DFT results

AM05 predicts that MgZnZrTiN4 (P2/m, monoclinic) (remark: doubtful: it includes the strain energy of another functional's geometry) has an energy of mixing from Mg2ZrTiN4 and Zn2ZrTiN4 in the P2/m structure of -9.239 meV/atom.